Calculated properties

formula & space group & system & functional & work function [eV] \\
\hline
SrRhGa intermetallic & P4/nmm & (100) surface plane, 8.7 Å thin film & r2SCAN meta-GGA & 3.03 \\